Compound & Symmetry & Case & Theory & Remark & m$_e$* [mₑ] \\
\hline
rhombohedral Cu$_2$NbO$_6$V & R3 & -1.5% uniaxial strain parallel to [0001] & r2SCAN & doubtful & 2.18 \\
tetragonal MgSe$_2$Zn & I$\bar{4}$2d & - & r2SCAN & - & 0.18 \\
AlBN2 & Pmm2 & at 8 GPa & r2SCAN+rVV10 & - & 0.58 \\
monoclinic C$_4$H$_8$Cl$_2$N$_8$Zn & P2$_1$/c & - & r2SCAN+D3(BJ) & - & 2.74 \\